gaseous Hf(OMe)3(OSiMe3), name: trimethoxo(trimethylsiloxo)hafnium / ωB97M-V//ωB97X-D3(BJ) (remark: not checked against measurements; the ion is at best metastable) / adiabatic electron affinity (AEA) -0.64 eV / vertical detachment energy of the anion 1.21 eV
gaseous NbF4(OiPr), name: tetrafluoro(isopropoxo)niobium / B2GP-PLYP-D3(BJ)//ωB97X-D3(BJ) (remark: not checked against measurements) / adiabatic electron affinity (AEA) 1.41 eV / vertical detachment energy of the anion 2.03 eV
gaseous MoO3, name: molybdenum trioxide / r2SCAN-D4//ωB97X-D3(BJ) / adiabatic electron affinity (AEA) 3.04 eV
gaseous W(CO)5, name: pentacarbonyltungsten / B2GP-PLYP-D3(BJ)//ωB97X-D3(BJ) (remark: this method's mean absolute error is over its lab check's limit) / adiabatic electron affinity (AEA) 2.16 eV
gaseous Si(SiMe3)F3, name: trifluoro(trimethylsilyl)silane / CCSD(T)//ωB97X-D3(BJ) (remark: not checked against measurements; the ion is at best metastable; a dipole-bound anion wouldn't show in this basis) / adiabatic electron affinity (AEA) -0.51 eV
gaseous GaMe2(iPr-amd), name: (N,N'-diisopropylacetamidinato)dimethylgallium / PBE0-D3(BJ)//ωB97X-D3(BJ) (remark: not checked against measurements; the ion is at best metastable; a dipole-bound anion wouldn't show in this basis) / adiabatic electron affinity (AEA) -0.79 eV
gaseous Fe(acac)3, name: tris(acetylacetonato)iron / PBE0-D3(BJ)//ωB97X-D3(BJ) / adiabatic electron affinity (AEA) 1.76 eV
gaseous FeCp(CO), name: carbonyl(cyclopentadienyl)iron / B2GP-PLYP-D3(BJ)//ωB97X-D3(BJ) (remark: not checked against measurements; spin-contaminated; this method's vertical and adiabatic electronic energies are in an impossible order, so at least one is poor) / adiabatic electron affinity (AEA) 0.91 eV / vertical detachment energy of the anion 0.66 eV
gaseous ZrF4(AsH3), name: (arsine)tetrafluorozirconium / B2GP-PLYP-D3(BJ)//ωB97X-D3(BJ) (remark: not checked against measurements) / AEA to a weakly bound anionic complex of fragments 0.34 eV / VDE of the anion (dissociated into weakly bound fragments) 2.02 eV
gaseous Zr(OMe)4(PH3), name: tetramethoxo(phosphine)zirconium / PBE0-D3(BJ)//ωB97X-D3(BJ) (remark: not checked against measurements; the ion is at best metastable) / adiabatic electron affinity (AEA) -0.24 eV / vertical detachment energy of the anion 0.82 eV
gaseous GaCpMe2, name: (cyclopentadienyl)dimethylgallium / ωB97M-V//ωB97X-D3(BJ) (remark: not checked against measurements) / adiabatic electron affinity (AEA) 0.11 eV / vertical detachment energy of the anion 1.19 eV